DFT results

1. (0001) surface of β-Si₃N₄ bearing 6.0 F and 6.0 NH per nm², recoil ejection of NH from the surface, kick 25° from the outward normal at a random open azimuth to the group NH as a whole, which has 2 N-Si bonds to the surface and whose N lies 1.32 Å below the highest atom, 1.50 nm² cell at 0 K, one trajectory after a recoil of 11.47 eV: r2SCAN molecular dynamics rise of the NH (at 63.46 fs) 3.51 Å